Simulation summary

[DFT (PBEsol)] C40 VSi2 [P6422]: enthalpy of formation = -0.59 eV/atom [experiment: formation enthalpy -125.6 kJ/mol (hexagonal)]
[hybrid DFT (HSE06)] Ru7Rh5 [P3m1, trigonal], Fe substituting for Rh (Fe(Rh)) (site 4 of 5), Fe doping level: 20% (remark: doubtful: the cells may be in different spin or electronic states, so their differences needn't come from the stated change): average DOS within approximately ±0.4 eV of the Fermi level = 0.750 states/eV per atom, spin polarisation in the vicinity of the Fermi level = -5.11 %, total magnetization of the cell = 3.27 Bohr magnetons